{"formula": "gas-phase dissociation MoO2Cl(OiPr) → MoO2(OiPr) + Cl", "xc": "ωB97M-V//ωB97X-D3(BJ)", "remark": "not checked against measurements", "bond dissociation energy at 0 K [eV]": 4.22}